DFT results

CN-precovered Rh(111) (2.0 CN per nm²) with adsorbed CHCHC, simulation cell of 1.01 nm² in the surface plane by RPBE//rev-vdW-DF2 (remark: the same calculation in rev-vdW-DF2 missed its lab check on clean surfaces) -> formation energy ΔE$_f$ with respect to gaseous CH$_4$ and H$_2$ 4.23 eV, adsorption energy penalty vs. the clean surface (positive = weaker binding) 0.00 eV
CH3CH(CH3)NC(CH3)N adsorbed on Co/Si-terminated CoSi(100) by optB88-vdW//rev-vdW-DF2 (remark: the same calculation in rev-vdW-DF2 missed its lab check) -> E$_f$ [CH$_4$(g)/NH$_3$(g)/H$_2$(g) reference] 3.38 eV